First-principles data

HgS [P3_121] was studied in r2SCAN (remark: doubtful: it includes the strain energy of another functional's geometry), where its structural energy difference relative to the P3221 form equals 179.3 meV per atom.